Relaxed structures from a DFT study of these cases:
- an O vacancy with added H near the interface of monoclinic HfO2(001) on amorphous SiO2
- an O vacancy near the interface of monoclinic HfO2(001) on amorphous SiO2

They can include metastable forms and reference structures, such as a clean host or a free molecule. Learned potentials proposed many of the starting structures, and made any amorphous part.

A periodic cell (HHf50O177Si39, charge +2, net moment 1 μB), relaxed in r2SCAN:
267
Lattice="11.4649 0 0 0.1224 11.5557 0 0 0 26.6217" pbc="T T T"
O 10.113 2.023 0.102
O 1.18 6.745 0.149
O 7.847 8.869 0.067
O 3.807 11.001 0.073
O 6.356 4.237 0.34
O 9.705 5.383 0.477
O 0.653 9.367 0.509
O 7.319 0.257 0.617
O 5.378 7.114 0.606
Hf 3.504 6.662 0.774
Hf 0.521 2.272 0.983
Hf 10.002 9.065 1.011
Hf 5.584 11.553 1.123
Hf 7.97 4.495 1.293
Hf 9.014 0.759 1.406
Hf 4.998 3.354 1.525
Hf 2.518 9.977 1.463
Hf 0.161 5.599 1.555
Hf 6.796 7.933 1.617
O 1.543 0.522 1.688
O 3.747 4.904 1.8
O 8.305 2.655 1.927
O 5.918 9.711 1.917
O 10.683 7.391 1.995
H 2.221 0.864 2.296
O 0.921 3.763 2.422
O 7.772 6.186 2.429
O 10.182 10.707 2.399
O 5.589 1.499 2.511
O 3.317 8.389 2.492
O 10.85 1.678 2.648
O 8.619 8.677 2.688
O 3.975 11.054 2.707
O 1.742 6.26 2.767
O 6.407 4.026 2.902
O 3.511 2.776 3.101
O 10.302 5.091 3.151
O 1.318 9.802 3.194
O 8.123 0.507 3.306
O 5.867 7.545 3.443
Hf 2.649 4.594 3.672
Hf 9.522 6.984 3.701
Hf 0.316 11.544 3.697
Hf 7.243 2.297 3.813
Hf 4.878 9.336 3.759
Hf 4.025 1.086 4.139
Hf 10.924 3.349 4.118
Hf 1.796 7.944 4.106
Hf 8.677 10.265 4.136
Hf 6.345 5.71 4.221
O 1.974 0.768 4.369
O 4.358 5.294 4.503
O 11.264 7.553 4.541
O 6.673 9.989 4.489
O 8.956 2.999 4.55
O 1.351 3.619 5.037
O 10.584 10.56 5.038
O 5.909 1.319 5.116
O 8.259 5.942 5.103
O 3.669 8.245 5.117
O 11.189 1.463 5.307
O 4.399 10.733 5.334
O 6.69 3.775 5.434
O 2.094 6.083 5.381
O 8.995 8.392 5.362
O 3.62 2.103 5.899
O 10.561 4.409 5.899
O 1.391 8.992 5.87
O 8.308 11.288 5.939
O 5.976 6.619 6.042
Hf 1.611 1.739 6.301
Hf 6.304 10.953 6.347
Hf 8.557 4.058 6.392
Hf 3.942 6.339 6.393
Hf 10.892 8.608 6.362
Hf 9.928 0.419 6.748
Hf 5.379 2.762 6.787
Hf 0.81 5.071 6.794
Hf 7.736 7.346 6.82
Hf 3.13 9.649 6.752
O 2.18 11.454 7.026
O 6.76 9.121 7.118
O 9.023 2.243 7.162
O 4.435 4.549 7.176
O 11.368 6.862 7.236
O 10.915 10.269 7.631
O 6.247 1.034 7.698
O 1.682 3.348 7.684
O 4.031 7.95 7.748
O 8.616 5.651 7.768
O 0.133 1.286 7.941
O 4.806 10.51 7.932
O 7.058 3.613 8.032
O 2.478 5.905 8.035
O 9.386 8.184 8.031
O 8.863 0.075 8.53
O 2.023 9.29 8.487
O 4.301 2.425 8.55
O 11.175 4.696 8.598
O 6.698 7.022 8.682
Hf 1.119 11.112 8.895
Hf 7.946 1.867 8.959
Hf 3.357 4.212 9.009
Hf 5.695 8.798 8.969
Hf 10.258 6.508 9.099
Hf 4.731 0.59 9.324
Hf 0.185 2.895 9.395
Hf 9.407 9.816 9.39
Hf 7.126 5.203 9.486
Hf 2.521 7.553 9.479
O 2.733 0.248 9.67
O 7.416 9.528 9.741
O 9.672 2.426 9.893
O 5.123 4.871 9.895
O 0.562 7.078 9.93
O 11.294 10.132 10.201
O 6.623 0.839 10.285
O 2.052 3.178 10.3
O 9.005 5.363 10.4
O 4.464 7.73 10.391
O 5.162 10.231 10.524
O 0.489 0.992 10.551
O 7.369 3.287 10.574
O 2.863 5.606 10.655
O 9.721 7.918 10.726
O 4.343 1.62 11.085
O 2.143 8.828 11.105
O 9.001 10.948 11.149
O 11.284 3.87 11.265
O 6.745 6.108 11.531
Hf 2.336 1.212 11.555
Hf 9.246 3.614 11.634
Hf 7.086 10.464 11.633
Hf 4.732 5.906 11.677
Hf 0.14 8.236 11.732
Hf 6.157 2.191 11.843
Hf 3.887 9.461 11.922
Hf 10.787 11.535 11.857
Hf 1.578 4.595 12.069
O 3.044 11.132 12.343
Hf 8.424 7.029 12.44
O 7.548 8.761 12.39
O 5.034 3.857 12.528
O 1.488 6.871 12.595
O 11.04 9.823 12.706
O 9.67 1.656 12.81
O 7.247 0.658 12.901
O 2.569 2.892 12.862
O 4.035 7.694 13.008
O 7.64 3.061 13.087
O 9.37 4.945 13.111
O 5.472 10.509 13.105
O 0.742 0.668 13.156
O 10.498 7.074 13.194
O 3.304 5.387 13.31
O 4.808 1.593 13.624
Si 4.019 3.1 13.588
Si 2.738 6.886 13.626
Si 8.286 1.691 13.685
O 0.486 4.776 13.675
Si 10.604 5.587 13.973
Si 5.055 0.043 14.277
O 1.633 9.847 14.286
O 8.056 6.931 14.393
Si 0.874 11.317 14.494
O 10.808 11.054 15.019
O 3.896 3.495 15.103
O 2.318 7.427 15.091
O 3.938 11.059 15.115
O 8.246 1.648 15.303
O 6.176 0.23 15.407
O 8.969 9.131 15.499
O 10.418 5.405 15.566
Si 1.625 8.824 15.564
O 1.544 0.433 15.757
Si 8.227 7.699 15.795
O 11.533 8.68 15.957
Si 10.348 9.809 15.973
Si 6.923 1.37 16.264
O 6.046 2.738 16.424
Si 2.928 11.146 16.363
Si 4.655 3.584 16.521
O 6.784 7.906 16.468
O 2.458 9.618 16.72
O 4.82 5.165 16.794
O 9.053 6.947 16.996
Si 10.264 5.886 17.105
O 10.183 10.393 17.451
O 3.464 0.333 17.626
O 3.622 2.977 17.59
O 0.166 6.597 17.598
O 7.208 0.767 17.732
O 4.587 7.694 17.712
Si 6.096 8.299 17.863
Si 4.207 6.13 17.955
O 6.307 9.887 18.004
O 2.622 5.965 18.109
O 10.006 4.719 18.242
Si 3.155 1.706 18.451
O 1.573 1.738 18.744
Si 1.222 6.362 18.791
Si 7.055 11.092 18.782
Si 10.085 10.601 19.035
O 6.662 7.617 19.245
O 4.936 5.62 19.307
O 10.804 0.361 19.427
O 8.505 10.705 19.409
Si 10.709 4.383 19.699
O 0.653 5.184 19.744
O 1.392 7.699 19.67
Si 0.414 1.482 19.848
O 4.045 1.75 19.791
O 10.776 9.353 19.807
O 11.018 2.83 19.972
O 6.028 11.45 19.974
Si 6.123 6.355 20.105
O 7.336 5.335 20.373
O 1.811 10.137 20.449
Si 0.728 8.922 20.458
Si 4.853 0.787 20.8
O 9.787 4.83 20.961
O 1.19 1.021 21.223
Si 8.316 4.921 21.588
O 5.456 6.737 21.556
Si 2.189 11.245 21.578
O 3.799 11.504 21.584
O 5.798 1.618 21.812
O 0.456 8.538 22.022
O 5.297 4.114 22.107
O 7.8 3.503 22.246
Si 6.306 2.936 22.577
Si 5.031 5.614 22.639
O 8.245 6.115 22.72
O 1.703 10.619 23.024
O 3.517 5.636 23.147
Si 0.68 9.385 23.369
O 5.945 5.819 23.971
Si 7.352 6.579 23.991
O 10.746 9.911 23.974
O 6.166 2.576 24.178
O 1.522 4.531 24.159
O 7.073 8.166 24.174
O 9.91 0.786 24.333
O 10.728 3.203 24.405
Si 3.077 4.778 24.449
O 4.356 0.658 24.459
O 1.252 8.417 24.544
O 8.219 10.432 24.51
O 3.717 3.29 24.645
O 10.751 5.739 24.713
Si 9.743 10.829 24.811
Si 4.807 2.147 24.959
Si 0.168 4.42 24.954
Si 4.315 10.738 25.12
Si 10.786 1.806 25.18
Si 7.248 9.375 25.227
O 8.146 6.142 25.343
O 5.824 10.145 25.533
O 0.805 1.49 25.75
Si 9.693 6.348 25.748
O 3.404 5.62 25.77
O 10.147 7.855 26.017
Si 1.317 8.228 26.126
O 9.917 10.818 26.447
O 4.907 1.945 26.607
O 0.495 4.139 26.576
O 2.885 8.546 26.564

A periodic cell (HHf50O177Si39, charge +3), relaxed in r2SCAN:
267
Lattice="11.4649 0 0 0.1224 11.5557 0 0 0 26.6217" pbc="T T T"
O 10.444 1.801 0.043
O 1.015 6.656 0.093
O 2.806 8.491 0.111
O 7.87 8.821 0.1
O 6.267 4.115 0.163
O 9.7 5.301 0.503
O 0.538 9.302 0.499
O 7.356 0.34 0.587
O 5.451 6.976 0.725
Hf 5.64 11.415 0.803
Hf 3.55 6.745 0.998
Hf 9.965 9.028 0.996
Hf 0.618 2.207 1.222
Hf 7.849 4.494 1.206
Hf 9.069 0.764 1.382
Hf 4.926 3.254 1.44
Hf 2.38 10.104 1.437
Hf 0.146 5.568 1.581
O 1.294 0.42 1.667
O 3.668 4.816 1.684
Hf 6.839 7.931 1.683
O 8.37 2.703 1.783
O 5.949 9.713 1.893
O 10.641 7.346 1.966
O 5.587 1.484 2.375
O 7.786 6.149 2.433
O 10.154 10.697 2.357
O 0.914 3.752 2.492
O 3.334 8.403 2.529
O 3.955 11.059 2.461
O 10.788 1.737 2.679
O 1.792 6.266 2.709
O 8.629 8.66 2.706
O 6.362 4.023 2.767
O 3.494 2.78 3.046
O 10.358 5.12 3.216
O 1.287 9.773 3.175
O 8.152 0.545 3.252
O 5.889 7.566 3.476
Hf 0.364 11.554 3.645
Hf 7.197 2.289 3.718
Hf 2.653 4.583 3.666
Hf 9.537 6.981 3.721
Hf 4.87 9.356 3.697
Hf 4 1.058 3.989
Hf 1.825 7.945 4.109
Hf 8.691 10.291 4.113
Hf 10.888 3.37 4.183
Hf 6.359 5.69 4.2
O 1.98 0.747 4.354
O 4.36 5.325 4.427
O 6.684 10.013 4.442
O 8.905 3.025 4.504
O 11.283 7.566 4.516
O 5.895 1.319 5.011
O 10.592 10.577 5.005
O 1.355 3.647 5.055
O 8.265 5.943 5.101
O 3.695 8.255 5.119
O 4.378 10.751 5.227
O 11.207 1.48 5.293
O 6.648 3.786 5.356
O 2.103 6.096 5.352
O 9.007 8.402 5.354
O 3.627 2.103 5.798
O 1.402 9.011 5.844
O 10.539 4.396 5.94
O 8.31 11.311 5.902
O 5.987 6.595 6.025
Hf 1.636 1.743 6.276
Hf 10.901 8.625 6.341
Hf 6.304 10.968 6.281
Hf 8.515 4.063 6.371
Hf 3.953 6.36 6.368
Hf 9.942 0.43 6.717
Hf 5.347 2.759 6.717
Hf 3.142 9.663 6.728
Hf 0.821 5.079 6.792
Hf 7.74 7.36 6.805
O 2.202 11.47 7.015
O 9.02 2.251 7.124
O 4.413 4.547 7.121
O 6.757 9.136 7.078
O 11.368 6.872 7.21
O 6.242 1.051 7.631
O 10.922 10.281 7.608
O 1.692 3.35 7.676
O 4.038 7.957 7.732
O 8.615 5.655 7.759
O 0.139 1.291 7.927
O 4.809 10.528 7.876
O 7.051 3.628 7.983
O 2.481 5.918 8.008
O 9.39 8.195 8.019
O 8.863 0.088 8.497
O 4.288 2.426 8.496
O 2.031 9.3 8.456
O 11.202 4.718 8.601
O 6.703 7.041 8.662
Hf 7.952 1.883 8.919
Hf 5.7 8.815 8.936
Hf 1.129 11.123 8.878
Hf 3.361 4.219 8.979
Hf 10.266 6.522 9.083
Hf 4.732 0.603 9.283
Hf 0.191 2.901 9.381
Hf 9.411 9.837 9.363
Hf 7.141 5.216 9.457
Hf 2.526 7.565 9.457
O 2.741 0.253 9.66
O 7.422 9.536 9.719
O 9.673 2.446 9.872
O 5.135 4.89 9.855
O 0.564 7.109 9.905
O 6.623 0.858 10.237
O 11.295 10.146 10.181
O 2.062 3.19 10.291
O 9.016 5.378 10.393
O 4.47 7.747 10.369
O 0.502 1.007 10.542
O 7.374 3.307 10.54
O 5.164 10.249 10.485
O 2.869 5.618 10.62
O 9.724 7.926 10.727
O 4.351 1.632 11.056
O 2.145 8.854 11.077
O 9.001 10.972 11.12
O 11.291 3.877 11.26
Hf 2.35 1.23 11.544
O 6.761 6.135 11.52
Hf 9.255 3.645 11.622
Hf 4.748 5.928 11.634
Hf 7.091 10.478 11.602
Hf 0.144 8.259 11.711
Hf 10.665 0.001 11.835
Hf 6.163 2.211 11.801
Hf 3.888 9.482 11.89
Hf 1.588 4.608 12.047
O 3.043 11.149 12.341
Hf 8.447 7.061 12.438
O 7.567 8.789 12.388
O 5.047 3.872 12.485
O 1.5 6.88 12.548
O 11.031 9.846 12.692
O 9.67 1.668 12.796
O 7.24 0.679 12.871
O 2.584 2.91 12.866
O 4.033 7.726 12.99
O 7.642 3.082 13.06
O 9.391 4.955 13.137
O 5.474 10.529 13.07
O 0.727 0.671 13.16
O 10.524 7.091 13.19
O 3.324 5.405 13.268
O 4.807 1.617 13.622
Si 4.043 3.138 13.569
Si 2.743 6.896 13.585
Si 8.281 1.708 13.654
O 0.513 4.796 13.671
Si 10.635 5.609 13.982
Si 5.051 0.056 14.244
O 1.611 9.831 14.271
O 8.139 7.003 14.421
Si 0.853 11.304 14.483
O 10.797 11.041 15.046
O 4 3.602 15.077
O 2.297 7.399 15.059
O 3.941 11.049 15.085
O 8.232 1.659 15.277
O 6.167 0.22 15.389
Si 1.607 8.793 15.533
O 10.507 5.458 15.602
O 8.938 9.187 15.717
O 1.539 0.399 15.755
Si 8.257 7.698 15.858
O 11.518 8.656 15.953
Si 10.379 9.826 16.048
Si 6.931 1.345 16.244
Si 2.925 11.096 16.324
O 6.038 2.692 16.487
Si 4.659 3.556 16.54
O 6.788 7.77 16.519
O 2.463 9.568 16.687
O 4.838 5.097 16.985
Si 10.327 5.913 17.146
O 9.086 6.932 17.055
O 3.546 2.893 17.502
O 10.401 10.442 17.539
O 3.448 0.246 17.622
O 7.262 0.709 17.698
O 0.194 6.668 17.694
O 4.605 7.652 17.81
Si 6.128 8.23 17.901
O 6.395 9.81 17.988
Si 4.201 6.1 18.085
O 2.616 5.949 18.243
O 10.083 4.751 18.314
Si 3.163 1.633 18.41
Si 7.125 11.035 18.741
O 1.612 1.656 18.842
Si 1.235 6.445 18.896
Si 10.169 10.651 19.104
O 6.692 7.586 19.32
O 8.573 10.679 19.399
O 4.883 5.66 19.5
O 10.806 0.433 19.607
O 4.115 1.708 19.713
O 1.493 7.807 19.742
Si 10.736 4.452 19.796
O 0.612 5.356 19.922
O 10.885 9.447 19.941
O 6.07 11.358 19.93
Si 0.46 1.529 19.96
O 11.151 2.921 20.075
Si 6.154 6.348 20.195
O 7.321 5.273 20.453
Si 0.841 9.015 20.55
Si 4.965 0.786 20.714
O 1.941 10.22 20.659
O 9.758 4.795 21.065
O 1.248 1.091 21.377
O 5.972 1.665 21.61
O 3.812 0.053 21.655
Si 8.294 4.917 21.687
O 5.588 6.708 21.726
Si 2.343 11.392 21.676
O 0.636 8.673 22.135
O 5.176 4.06 22.184
O 7.717 3.571 22.449
Si 6.242 2.887 22.587
Si 4.958 5.568 22.65
O 8.186 6.166 22.78
O 3.503 5.799 23.199
O 1.913 10.804 23.359
Si 0.735 9.418 23.527
O 10.823 10.046 23.998
O 5.877 2.346 24.091
O 5.97 5.667 24.094
Si 7.38 6.629 24.088
O 1.533 4.651 24.221
O 9.709 0.789 24.327
O 3.398 1.196 24.253
O 6.864 8.116 24.323
O 10.921 3.067 24.356
O 8.187 10.258 24.448
Si 3.023 5.077 24.587
O 1.309 8.428 24.624
O 10.647 5.568 24.723
Si 2.263 0.206 24.836
Si 9.639 10.804 24.807
Si 4.487 2.229 24.921
O 3.853 3.71 24.921
H 5.772 5.191 24.94
Si 0.192 4.35 25.01
Si 10.831 1.649 25.062
O 0.881 1.019 25.159
Si 7.135 9.395 25.337
O 8.113 6.082 25.415
O 3.366 6.049 25.773
Si 9.697 6.279 25.796
O 5.84 10.24 25.77
O 10.101 7.805 25.953
O 2.849 11.002 26.138
Si 1.292 8.159 26.215
O 9.845 10.78 26.416
O 4.675 1.765 26.491
O 0.555 3.991 26.587

A periodic cell (HHf50O177Si39, charge +2, net moment 1 μB), relaxed in r2SCAN:
267
Lattice="11.4649 0 0 0.1224 11.5557 0 0 0 26.6217" pbc="T T T"
O 10.548 1.775 0.048
O 6.094 4.109 0.118
O 1.01 6.641 0.099
O 2.822 8.467 0.125
O 7.889 8.845 0.142
O 0.54 9.271 0.495
O 7.416 0.337 0.618
O 9.677 5.282 0.569
O 5.504 6.912 0.763
Hf 5.704 11.408 0.764
Hf 3.587 6.731 1.003
Hf 9.967 9.018 0.995
Hf 0.79 2.24 1.198
Hf 7.784 4.537 1.171
Hf 9.152 0.801 1.382
Hf 2.375 10.102 1.447
Hf 4.63 3.117 1.453
Hf 0.143 5.558 1.593
O 1.228 0.338 1.693
O 8.349 2.76 1.713
Hf 6.851 7.947 1.704
O 3.633 4.848 1.774
O 5.916 9.697 1.884
O 10.628 7.343 1.978
O 5.517 1.46 2.364
O 7.794 6.128 2.446
O 10.136 10.698 2.368
O 0.935 3.764 2.528
O 3.34 8.379 2.547
O 3.925 11.028 2.522
O 10.83 1.742 2.694
O 6.298 4.03 2.691
O 1.744 6.291 2.749
O 8.626 8.659 2.725
O 8.166 0.594 3.249
O 3.557 2.832 3.233
O 1.277 9.748 3.195
O 10.38 5.128 3.258
O 5.909 7.573 3.498
Hf 0.24 0.003 3.63
Hf 7.157 2.322 3.669
Hf 2.622 4.632 3.719
Hf 9.537 6.976 3.732
Hf 4.854 9.348 3.701
Hf 3.993 1.019 4.029
Hf 1.811 7.953 4.112
Hf 8.684 10.32 4.095
Hf 10.883 3.347 4.164
Hf 6.341 5.67 4.181
O 1.969 0.758 4.369
O 6.674 10.041 4.427
O 8.875 3.05 4.467
O 4.347 5.374 4.452
O 11.272 7.571 4.536
O 5.897 1.324 5.003
O 10.577 10.569 5.009
O 1.341 3.634 5.09
O 8.25 5.935 5.103
O 3.683 8.253 5.137
O 11.189 1.472 5.309
O 6.62 3.786 5.328
O 4.374 10.739 5.254
O 2.088 6.082 5.376
O 8.991 8.397 5.365
O 3.623 2.029 5.877
O 1.392 8.997 5.873
O 8.303 11.301 5.907
O 10.524 4.366 5.958
O 5.985 6.577 6.038
Hf 1.618 1.735 6.289
Hf 8.505 4.059 6.347
Hf 10.885 8.622 6.344
Hf 6.303 10.962 6.279
Hf 3.952 6.358 6.376
Hf 9.934 0.421 6.708
Hf 5.34 2.749 6.713
Hf 3.13 9.653 6.739
Hf 0.8 5.063 6.799
Hf 7.731 7.349 6.795
O 2.171 11.449 7.022
O 8.994 2.238 7.108
O 4.39 4.531 7.118
O 6.743 9.128 7.076
O 11.348 6.86 7.216
O 6.236 1.044 7.631
O 10.91 10.277 7.62
O 1.683 3.342 7.699
O 4.032 7.953 7.749
O 8.607 5.647 7.758
O 0.125 1.288 7.937
O 4.802 10.523 7.888
O 7.039 3.628 7.97
O 2.472 5.913 8.022
O 9.381 8.191 8.031
O 8.855 0.084 8.504
O 4.307 2.433 8.524
O 2.027 9.293 8.478
O 11.193 4.712 8.617
O 6.699 7.038 8.671
Hf 7.943 1.878 8.906
Hf 5.693 8.809 8.937
Hf 1.117 11.114 8.88
Hf 3.352 4.212 8.982
Hf 10.257 6.517 9.084
Hf 4.728 0.597 9.28
Hf 0.186 2.894 9.385
Hf 7.135 5.208 9.445
Hf 9.405 9.835 9.362
Hf 2.52 7.554 9.461
O 2.732 0.255 9.656
O 7.417 9.531 9.722
O 9.662 2.447 9.866
O 5.128 4.896 9.854
O 0.555 7.102 9.913
O 6.619 0.847 10.236
O 11.287 10.134 10.191
O 2.056 3.18 10.301
O 9.004 5.371 10.395
O 4.465 7.739 10.38
O 0.491 0.996 10.547
O 7.361 3.3 10.531
O 5.159 10.24 10.492
O 2.863 5.607 10.631
O 9.717 7.912 10.742
O 4.345 1.615 11.064
O 2.138 8.838 11.094
O 8.996 10.959 11.129
O 11.283 3.869 11.267
Hf 2.343 1.216 11.54
O 6.756 6.125 11.536
Hf 9.245 3.641 11.613
Hf 4.745 5.92 11.638
Hf 7.085 10.466 11.602
Hf 0.14 8.245 11.72
Hf 6.157 2.2 11.794
Hf 10.783 11.54 11.84
Hf 3.884 9.468 11.894
Hf 1.582 4.596 12.051
O 3.038 11.137 12.341
Hf 8.444 7.051 12.442
O 7.559 8.777 12.393
O 5.038 3.858 12.485
O 1.496 6.867 12.562
O 11.028 9.832 12.703
O 9.666 1.657 12.794
O 7.235 0.67 12.87
O 2.575 2.894 12.863
O 7.636 3.073 13.049
O 4.032 7.714 12.999
O 9.385 4.941 13.139
O 5.472 10.514 13.076
O 0.724 0.66 13.163
O 10.523 7.074 13.2
O 3.322 5.392 13.277
O 4.807 1.602 13.616
Si 8.276 1.702 13.648
Si 4.034 3.116 13.562
Si 2.743 6.884 13.594
O 0.508 4.78 13.678
Si 10.628 5.59 13.99
Si 5.052 0.046 14.244
O 1.614 9.823 14.278
O 8.15 6.997 14.432
Si 0.855 11.295 14.486
O 3.964 3.554 15.074
O 2.304 7.394 15.068
O 3.941 11.047 15.088
O 10.801 11.034 15.053
O 8.228 1.662 15.271
O 6.168 0.217 15.389
Si 1.615 8.789 15.543
O 10.496 5.425 15.609
O 8.949 9.182 15.724
O 1.54 0.398 15.754
Si 8.275 7.689 15.87
O 11.528 8.649 15.966
Si 10.388 9.819 16.059
Si 6.927 1.349 16.24
Si 2.927 11.101 16.329
O 6.03 2.696 16.472
Si 4.646 3.556 16.526
O 6.809 7.762 16.534
O 2.469 9.571 16.694
O 4.815 5.114 16.906
O 9.118 6.932 17.062
Si 10.343 5.892 17.156
O 3.551 2.91 17.519
O 10.416 10.437 17.548
O 3.449 0.262 17.619
O 7.264 0.722 17.694
O 0.234 6.623 17.674
O 4.616 7.657 17.797
Si 6.138 8.24 17.907
O 6.401 9.826 17.964
Si 4.238 6.095 18.062
O 10.091 4.747 18.338
O 2.658 5.943 18.273
Si 3.167 1.645 18.419
Si 7.129 11.042 18.734
O 1.616 1.663 18.851
Si 1.261 6.426 18.898
Si 10.176 10.65 19.113
O 6.692 7.624 19.33
O 4.993 5.609 19.411
O 8.577 10.686 19.389
O 10.815 0.431 19.61
O 4.123 1.71 19.715
O 1.483 7.803 19.726
Si 10.746 4.452 19.825
O 0.633 5.341 19.923
O 6.076 11.363 19.922
Si 0.47 1.525 19.976
O 10.882 9.444 19.954
O 11.157 2.915 20.096
Si 6.167 6.369 20.205
O 7.384 5.365 20.506
Si 0.841 9.002 20.554
Si 4.977 0.791 20.717
O 1.942 10.206 20.653
O 9.79 4.807 21.099
O 1.261 1.07 21.384
O 3.823 0.034 21.636
O 5.978 1.671 21.607
Si 8.329 4.949 21.745
O 5.508 6.739 21.666
Si 2.357 11.367 21.678
O 5.195 4.092 22.11
O 0.646 8.649 22.136
O 7.738 3.565 22.423
Si 6.24 2.932 22.553
Si 5.012 5.591 22.691
O 8.256 6.133 22.895
O 3.514 5.746 23.2
O 1.947 10.759 23.347
Si 0.759 9.392 23.53
O 5.946 5.641 24.045
O 10.859 10.04 24.006
O 5.881 2.38 24.058
O 3.45 1.123 24.222
Si 7.298 6.509 24.156
O 9.739 0.786 24.34
O 1.533 4.712 24.27
O 10.98 3.053 24.362
O 6.929 8.052 24.395
O 8.231 10.231 24.452
Si 3.061 5.05 24.596
O 1.324 8.399 24.63
Si 2.3 0.172 24.833
O 10.587 5.525 24.761
Si 9.673 10.799 24.814
Si 4.507 2.186 24.892
O 3.798 3.63 24.965
Si 0.195 4.359 25.033
O 0.921 0.984 25.105
Si 10.883 1.633 25.065
Si 7.181 9.359 25.338
O 8.038 5.963 25.53
O 3.401 5.994 25.815
Si 9.639 6.232 25.837
O 5.891 10.227 25.751
H 5.842 4.563 25.92
O 10.037 7.76 25.974
O 2.861 10.969 26.145
Si 1.313 8.134 26.224
O 4.788 1.678 26.43
O 9.879 10.776 26.422
O 0.527 4.018 26.618
